First-principles data

Task: estimate the rMS-RPBEl result for rhombohedral CSnY₂ (R-3m) (remark: doubtful: it includes the strain energy of another functional's geometry).
Answer: formation energy -0.63 eV/atom

Task: estimate the HSE12s result for orthorhombic As₄Ga₃In₂Sb (Imm2).
Answer: calculated E_gap 0.42 eV

Task: estimate the GGA-PBEsol result for delafossite CuO₂Y (R-3m).
Answer: cell volume per atom 15.1 Å3/atom

Task: estimate the r²SCAN result for tetragonal Ir₂Mg₂Y (I4/mmm).
Answer: DOS near EF (about ±0.2 eV) 0.351 states/eV per atom

Task: estimate the GGA-PBEsol result for hexagonal AsLaRh (P6₃/mmc).
Answer: minimum optical phonon frequency ω_min at the Γ point (imaginary modes negative) 57.26 cm^-1

Task: estimate the r²SCAN result for monoclinic AgCuHgSe₂SnTe₂ (C2).
Answer: DOS near EF (about ±0.4 eV) 0.158 states/eV per atom, largest normal-mode wavenumber at the simulation cell's Brillouin-zone center 204.2 cm^-1 and ΔH_mix relative to Ag₂HgSnSe₂Te₂ (Fmm2) and Cu₂HgSnSe₂Te₂ (Fmm2) -2.827 meV/atom

Task: estimate the N12 result for rhombohedral CdHg₆Se₅Te₂ (R3m).
Answer: incompressibility 43 GPa

Q: What does r²SCAN give for tetragonal GaPdRh₂ (I4/mmm)?
A: The cell volume per atom is 14.1 Å3/atom.

Q: What does mBEEF give for tetragonal AuMo₇ (P4/mmm)?
A: The cell volume per atom is 15.5 Å3/atom.

Task: estimate the PET-OMat-S (machine-learned potential) result for rhombohedral Ag₃S₃SeTa (R3m).
Answer: cell volume per atom 29.1 Å3/atom

Q: What does r²SCAN give for rhombohedral In₄N₄SZn (R3m) (+2% biaxial strain in (0001), no Poisson relaxation) (remark: without LO-TO splitting)?
A: The highest phonon wavenumber at q = 0 (without LO–TO splitting) is 573 cm^-1.

Task: estimate the HSE06 result for tetragonal CaS₂Sn (P4/mmm) (remark: doubtful).
Answer: ΔE (vs. P21/m phase) -17.55 meV/atom

Task: estimate the GGA-PBEsol result for cubic F₃H₅Sr₄ (P-43m).
Answer: incompressibility 50 GPa

Q: What does LDA give for In2BAlSb4 (Pm)?
A: The minimum optical phonon frequency ω_min at the Γ point (imaginary modes negative) is 22.05 cm^-1.

Q: What does PET-OMAD-S (machine-learned potential) give for CsYSnCl6 (P312) (-2.25% biaxial strain in the (0001) plane)?
A: The E_strained − E_unstrained is 2.900 meV/atom and the mean biaxial stress (tension positive) is -0.549 GPa.

Q: What does LDA give for orthorhombic Al₂O₄Sr (Ama2) (remark: doubtful: it includes the strain energy of another functional's geometry)?
A: The formation energy is -3.39 eV/atom.
Measurements on Al2O4Sr (P21) find a formation enthalpy of -554.98 kcal/mol (298 K).

Q: What does PBEsol+U give for rhombohedral HfLa₂O₆Zn (R-3) (remark: doubtful)?
A: The hole effective mass (harmonic mean over directions) is 1.274 mₑ.

Q: What does LDA give for half-Heusler AsIrTi?
A: The conduction-band effective mass is 0.19 mₑ.

Q: What does GGA-PBEsol give for V4Ni (C2/m) (-3% biaxial strain in the (001) plane)?
A: The cell volume per atom is 12.1 Å3/atom.

Q: What does GGA-PBEsol give for Al4C2SSe (I-4) (+1.8% shear strain between [100] and [001])?
A: The minimum optical phonon frequency ω_min at the Γ point (imaginary modes negative) is 157.3 cm^-1, the ⟨ε∞⟩ is 7.079 and the directionally averaged long-wavelength refractive index is 2.661.

Task: estimate the rVV10 result for monoclinic PdSe₄Te (C2/m).
Answer: minimum optical phonon frequency ω_min at the Γ point (imaginary modes negative) 60.56 cm^-1

Task: estimate the SOGGA result for orthorhombic GaTi₃Zn₂ (Cmmm).
Answer: cell volume per atom 14.8 Å3/atom

Q: What does HSE06 give for orthorhombic InZn₂ (Cmcm) (remark: without LO-TO splitting)?
A: The highest phonon wavenumber at q = 0 (without LO–TO splitting) is 145 cm^-1.

Q: What does r²SCAN give for orthorhombic ordered Si₀.₅Ge₀.₅ (Pnnm)?
A: The density is 3.925 g/cm³, the mean nearest-neighbor separation is 2.368 angstrom, the unit-cell edge length a is 6.456 angstrom, the unit-cell edge length b is 6.753 angstrom, the c lattice constant is 3.910 angstrom and the average first-shell bond length around the Ge site is 2.397 angstrom.

Q: What does MACE-MPA-0 (machine-learned potential) give for Zr4AsO2S (P-6m2) (remark: without LO-TO splitting)?
A: The highest phonon wavenumber at q = 0 (without LO–TO splitting) is 285 cm^-1.

Q: What does GGA-PBEsol give for rhombohedral Pb₃STe₃Zn (R3m)?
A: The hole effective mass (harmonic mean over directions) is 0.411 mₑ, the stiffness matrix element C11 is 39.11 GPa, the stiffness matrix element C12 is 20.59 GPa, the stiffness matrix element C13 is 21.41 GPa and the stiffness matrix element C33 is 65.31 GPa.

Q: What does HSE03 give for tetragonal Ca₆Cd₃In₂Mg (I4mm)?
A: The calculated E_gap is 0.00 eV.

Task: estimate the WC result for orthorhombic As₃Co₄La₂Sb (Amm2).
Answer: DOS near EF (about ±0.4 eV) 0.741 states/eV per atom, spin polarisation in the vicinity of the Fermi level -24.94 % and maximum spin magnetic moment on a single atom 0.846 μB

Q: What does PET-MAD-S 1.6 (machine-learned potential) give for orthorhombic CoGe₂Ir (Pmn2₁) (remark: without LO-TO splitting)?
A: The highest phonon wavenumber at q = 0 (without LO–TO splitting) is 289 cm^-1.

Task: estimate the HSE06 result for trigonal ordered Rb₀.₅K₂.₅P (P3m1).
Answer: unit-cell edge length a 5.716 angstrom, c lattice constant 10.22 angstrom, density 1.969 g/cm³, mean nearest-neighbor separation 3.338 angstrom, smallest first-neighbour distance of potassium 3.300 angstrom and longest K–X distance (X = first-shell neighbor) 3.750 angstrom

Q: What does GGA-PBEsol give for anti-Ruddlesden–Popper Bi₂Ca₄O (strained +6.75% in shear between [001] and [110])?
A: The E_strained − E_unstrained is 9.129 meV/atom and the shear component of the stress tensor is 1.716 GPa.

Q: What does PET-OMat-S (machine-learned potential) give for orthorhombic ordered Mg₀.₆Zn₀.₂Cd₀.₂ (Imm2)?
A: The Hill shear modulus is 16.10 GPa, the isotropic Young's modulus in the Voigt–Reuss–Hill (VRH) scheme is 42.89 GPa, the ν (Hill average) is 0.332, the polycrystalline longitudinal elastic wave velocity vl is 4.050 km/s, the polycrystalline shear wave velocity is 2.032 km/s and the elastic-constant Debye temperature TD is 244.6 K.